Simulation summary

- TiZr2NbO8 (Pmmm): revPBE (remark: doubtful: it includes the strain energy of another functional's geometry) ΔHf -2.9 eV per atom
- ScSbGe2Se5 (P3m1): rVV10 ΔHf -0.6 eV per atom
- BiSbI2Br4, sheet: PBEsol ΔHf -0.8 eV per atom
- ZnBeGe2As2P2 (C2): PET-MAD-S 1.6 (machine-learned potential) ΔHf -0.3 eV per atom
- Bi3Sb3Se3TeS5, 2D slab: r2SCAN (remark: doubtful: it includes the strain energy of another functional's geometry) ΔHf -0.3 eV per atom
- Zn4SnSiGe2N8 (P1): PBEsol ΔHf -0.4 eV per atom
- YGdGe2 (Amm2): r2SCAN ΔHf -0.9 eV per atom
- HfZrSi2O8 (Pm): PBEsol (remark: doubtful: it includes the strain energy of another functional's geometry) ΔHf -3.1 eV per atom
- NbSeSBr2 (P-1): PET-OMat-S+D3(BJ) (machine-learned potential) ΔHf -1.0 eV per atom
- cubic BAs: LDA ΔHf 0.0 eV per atom
- Zn8Cd2TeS5Se4 (Pm): LDA ΔHf -0.7 eV per atom
- BiSbTe3 (P2/m): optB88-vdW (remark: doubtful: it includes the strain energy of another functional's geometry) ΔHf -0.2 eV per atom